When YCuAl in P6̄2m (r2SCAN structure) is calculated with r2SCAN + Boltzmann transport with a constant mean free path (remark: this method missed its lab check), the weak-field ordinary Hall coefficient at 295 K with the magnetic field along the a axis is 1.31 ×10⁻¹⁰ m³/C, the weak-field ordinary Hall constant at 295 K for a c-axis field (positive if hole-like) is 0.855 ×10⁻¹⁰ m³/C and the directional mean of the ordinary Hall coefficient for ωcτ ≪ 1 at 295 K (RH < 0 for electrons) is 1.16 ×10⁻¹⁰ m³/C.